compound; space group; theory; result
GeNaSbTe3; P3m1, no. 156; r2SCAN+rVV10; "lowest optical vibration at Γ 52 cm⁻¹; highest vibration at Γ, with the longitudinal shift 186 cm⁻¹"
Na2Tl2SiSe4; C2/c; r2SCAN+rVV10; "lowest optical vibration at Γ 24 cm⁻¹; highest vibration at Γ, with the longitudinal shift 448 cm⁻¹"
Bi2LiSr; P4/nmm, no. 129; r2SCAN meta-GGA; "lowest optical vibration at Γ -87 cm⁻¹; highest vibration at Γ, without the longitudinal shift 330 cm⁻¹"
rosiaite-type calcium metaantimonate; -; r2SCAN+rVV10; "lowest optical vibration at Γ 140 cm⁻¹; highest vibration at Γ, with the longitudinal shift 713 cm⁻¹"
Ba2H3IO6; P31m, no. 157; r2SCAN+rVV10; "lowest optical vibration at Γ 55 cm⁻¹; highest vibration at Γ, with the longitudinal shift 3755 cm⁻¹; mean frequency of the polar vibrations 133 cm⁻¹"
AsLaTeZn; R3m, no. 160; r2SCAN+rVV10; "lowest optical vibration at Γ 49 cm⁻¹; top vibration frequency 230 cm⁻¹"
Bi2InS4Cl; C2/m; r2SCAN+rVV10; "lowest optical vibration at Γ 38 cm⁻¹; highest vibration at Γ, with the longitudinal shift 300 cm⁻¹; mean frequency of the polar vibrations 87 cm⁻¹"
CuKS4Y2; Cmcm, no. 63; r2SCAN+rVV10; "lowest optical vibration at Γ 43 cm⁻¹; highest vibration at Γ, with the longitudinal shift 347 cm⁻¹; lowest polar vibration 43 cm⁻¹; static birefringence 0.67"